[PBE] tetragonal Gd3ZnAl in P4_2nm, #102: density = 7.18 g/cm³, energy above competing phases = 26 meV/atom, cohesive energy = 3.41 eV/atom, states at Fermi level = 1.29 per eV per atom
[r2SCAN+U] trigonal CoUTiO6 in P312, #149: density = 7.02 g/cm³, energy above competing phases = 36 meV/atom